Computed values

RbTl3(IO3)6 (P-1), (001) surface | r²SCAN | surface energy: 0.19 J/m²
La3MgO(100) surface (Pm-3m) | r²SCAN | surface energy: 0.84 J/m²
PbMg4Ti5O16(010) surface (Cm) | r²SCAN | surface energy: 1.20 J/m²
ZnInAlO4(130) surface (Cmcm) | r²SCAN | surface energy: 1.35 J/m²
Cu3SiO4(112) surface (I-42m) | r2SCAN+U (remark: may be polar) | surface energy: 0.77 J/m²
Ni5O8(10-17) surface (R-3m) | r²SCAN (remark: may be polar) | surface energy: 1.25 J/m²
cubic pyrochlore Cd2Nb2O7(111) surface | r²SCAN | surface energy: 1.23 J/m²
La3RhIr (C2/m), (100) surface | r²SCAN | surface energy: 0.76 J/m²
AgGa5Te8 (P-42m), (001) surface | r2SCAN+rVV10 (remark: may be polar) | surface energy: 0.43 J/m²
rock-salt RbBr(100) surface | r²SCAN | surface energy: 0.12 J/m²
Ba3Fe3N5(100) surface (P-1) | r²SCAN | surface energy: 0.49 J/m²
Ag4BiIn3(SeO4)8(20-1) surface (C2/m) | r²SCAN (remark: may be polar) | surface energy: 0.80 J/m²
Hf2CoAs(10-1) surface (P21/m) | r²SCAN | surface energy: 1.67 J/m²
NaIrGe (Pnma), (101) surface | r²SCAN | surface energy: 0.66 J/m²
Bi3AlTa12O36(001) surface (Cm) | r²SCAN | surface energy: 0.98 J/m²
Co2InSn(210) surface (Fm-3m) | r²SCAN | surface energy: 0.84 J/m²
LiNd2RuO6(11-3) surface (P21/c) | r²SCAN | surface energy: 1.23 J/m²
Ba3Cu4Sb4(121) surface (Immm) | r²SCAN | surface energy: 0.43 J/m²
Mg2Ga2SeS4 (P-3m1), (0001) surface | r2SCAN+rVV10 | surface energy: 0.13 J/m²
Ruddlesden-Popper Ca3Ti2O7(010) surface | r2SCAN+rVV10 (remark: perhaps lowered by a distortion) | surface energy: 1.16 J/m²
La3Bi5O12(111) surface (I-43m) | r²SCAN | surface energy: 0.73 J/m²
cubic CaZrO3 (Pm-3m), (100) surface | r²SCAN | surface energy: 0.56 J/m²
In5Bi2Te(301) surface (I4/mcm) | r2SCAN+rVV10 | surface energy: 0.46 J/m²
ordered Mg0.75Hg0.25Te(210) surface (P-43m) | r²SCAN | surface energy: 0.36 J/m²
Cu2BeSiTe4(101) surface (I-42m) | r²SCAN | surface energy: 0.39 J/m²
Pd5InAl2 (I4/mmm), (114) surface | r²SCAN | surface energy: 1.38 J/m²
Cd2InBi5 (C2/m), (110) surface | r2SCAN+rVV10 | surface energy: 0.32 J/m²
KGaSb4(101) surface (Pnma) | r2SCAN+rVV10 | surface energy: 0.58 J/m²
PdAg3(100) surface (I4/mmm) | r²SCAN | surface energy: 1.18 J/m²
Fe2CrAl(331) surface (Fm-3m) | r²SCAN | surface energy: 2.44 J/m²
Nb5Ni4P4(301) surface (I4/m), spin-paired calculation | r²SCAN | surface energy: 2.17 J/m²
Nb2Co3Ge(0001) surface (P63/mmc) | r²SCAN | surface energy: 2.32 J/m²